Within r2SCAN+rVV10, La3SnN (space group Pm-3m) is found to have a theoretical E_g of 0.0 eV.
Within r2SCAN+U, triclinic Ni9O10 (space group P-1) is found to have a theoretical E_g of 0.6 eV.
Within r²SCAN, V3Mo2Ru (space group Cmmm) is found to have a theoretical E_g of 0.0 eV.
Within r²SCAN, Cu2MnSn (space group Fm-3m) is found to have a theoretical E_g of 0.0 eV.
monoclinic OsSbSe (space group P21/c) was studied in HSE06, where its theoretical E_g equals 1.8 eV.
Experimentally, Cu2S3Si (phase not stated) has a band gap of 2.56 eV. Within HSE06, orthorhombic Cu2S3Si (space group Cmc21) is found to have a theoretical E_g of 2.4 eV.
Within HSE06, orthorhombic Ca3O4Sr (space group Cmmm) is found to have a theoretical E_g of 5.1 eV.
rhombohedral Ge5Te6 (space group R-3) was studied in r²SCAN, where its theoretical E_g equals 0.3 eV.
rhombohedral Bi2CaTe4 (space group R-3m) was studied in rev-vdW-DF2, where its theoretical E_g equals 0.6 eV.
tetragonal FePd2Pt5 (space group P4/mmm) was studied in r²SCAN, where its theoretical E_g equals 0.0 eV.
As measured, S4TaTl3 (I-43m) has a band gap of 2.6 eV. Within DD-RSH-CAM with spin-orbit coupling, cubic S4TaTl3 (space group I-43m) is found to have a theoretical E_g of 3.1 eV.
Within r2SCAN0, monoclinic F7SrTa (space group P21/m) is found to have a theoretical E_g of 9.2 eV.